antiparallel HfSe2 homobilayer with the stacking sequence AbC CbA, compressed along the stacking direction at 1 GPa, stacking written bottom first, anions in caps
functional: LDA
remark: not checked against measurements
energy (enthalpy) relative to AbC AcB stacking: 94.83 meV per unit cell
interlayer spacing between the facing atomic planes: 3.357 Å